Calculated properties

Calculations on Cl on O's site (1.8 Å into the amorphous Al2O3 from the electrode's outer plane; nearest its centre are Cl at 0.0 Å, W at 2.4 Å and W at 2.4 Å) in a stack of amorphous Al2O3 between W(110) electrodes with 6.2 more O per nm² with PBEsol on r2SCAN geometries (remark: atoms' shifts narrowly missed their lab check; one small model of the interface; the stack has a lower, rebuilt form; includes a wider rearrangement of the stack; atoms move off their sites) yield an initial-state W 4f binding-energy shift caused by the defect (one atom 3.2 Å from the defect's centre) of -0.48 eV, an initial-state Al 2p binding-energy shift caused by the defect (one atom 3.2 Å from the defect's centre) of -0.56 eV, an initial-state Al 2p binding-energy shift caused by the defect (one atom 3.3 Å from the defect's centre) of -0.45 eV and an initial-state W 4f binding-energy shift caused by the defect (one atom 3.4 Å from the defect's centre) of -0.18 eV.